{"formula": "tetragonal La₄CuMn₃P₃O₄Te", "sg": "#129", "xc": "HSE06 hybrid DFT", "calculated E_g (direct) [eV]": 1.04}
{"formula": "Zn3In2O4", "sg": "P-3m1", "case": "no spin", "xc": "r2SCAN meta-GGA", "E_f [eV atom⁻¹]": -1.37}
{"formula": "triclinic Cd₃InCr₈AsSe₃S₁₂", "sg": "#1", "xc": "r2SCAN meta-GGA", "net spin moment [μ_B/atom]": 0.86}
{"formula": "orthorhombic LaBi₃O₆", "sg": "#63", "xc": "r2SCAN+rVV10", "net spin moment [μ_B/atom]": 0.00}
{"formula": "tetragonal HfMoO₅", "sg": "#92", "xc": "r2SCAN+rVV10", "E_f [eV atom⁻¹]": -2.76}
{"formula": "hexagonal NaV₃O₆", "sg": "#176", "xc": "r2SCAN, quasi-harmonic to first order", "mean linear thermal expansion coefficient at room temperature from r2SCAN [ppm/K]": 10.0, "r2SCAN average linear TEC in the range 300–1000 K [ppm/K]": 11.7, "mode-averaged Grüneisen parameter at room temperature calculated with the r²SCAN functional": 1.64, "r2SCAN thermal pressure coefficient at room temperature [MPa/K]": 5.01}
{"formula": "orthorhombic Ti₂Ge₂O₅", "sg": "#25", "xc": "r2SCAN+U", "V/N [A^3/atom]": 13.1}
{"formula": "tetragonal Ni₄Pd₄Te", "sg": "#139", "xc": "r2SCAN meta-GGA", "maximum local magnetic moment [Bohr magnetons]": 0.83, "saturation magnetic polarisation J_s [T]": 0.30, "magnitude of the spin polarisation of the Fermi-level density of states [%]": 44, "energy change from FM to the most stable non-FM ordering [meV per magnetic atom]": 9}
{"formula": "trigonal SnV₂O₆", "sg": "#162", "xc": "r2SCAN meta-GGA", "theoretical density [g/cm³]": 5.62, "energy above the lowest-energy combination of other phases [meV/atom]": 52, "cohesive energy [eV atom⁻¹]": 5.62, "total DOS at the Fermi energy [per eV per atom]": 0.05}
{"formula": "monoclinic ZrAg₃Si", "sg": "#12", "xc": "r2SCAN meta-GGA", "V/N [A^3/atom]": 17.5}
{"formula": "Mn3CuC", "sg": "Pm-3m", "xc": "r2SCAN meta-GGA", "calculated band gap [eV]": 0.00}
{"formula": "monoclinic Zn₃Ge₃N₄", "sg": "#7", "xc": "r2SCAN meta-GGA", "net spin moment [μ_B/atom]": 0.00}
{"formula": "orthorhombic Ta₂O₂N", "sg": "#20", "xc": "r2SCAN meta-GGA", "E_f [eV atom⁻¹]": -2.15}
{"formula": "orthorhombic MnGa", "sg": "#51", "xc": "r2SCAN meta-GGA", "bulk elastic modulus [GPa]": 94}
{"formula": "ordered chalcopyrite zinc tin phosphide", "xc": "r2SCAN+rVV10", "E_f [eV atom⁻¹]": -0.27, "experimental value": "formation enthalpy = -86.6 kJ/mol"}
{"formula": "cubic Mn₃WN₄", "sg": "#215", "xc": "r2SCAN meta-GGA", "calculated band gap [eV]": 0.91}